SrAg2Hg (Cmcm) / GGA-PBE / bulk modulus B_0: 44 GPa